r2SCAN gives AlTaTi [No. 62] a mean atomic volume of 17 Å^3/atom. r2SCAN gives Ir9Y2B6 [No. 191] a mean atomic volume of 14 Å^3/atom.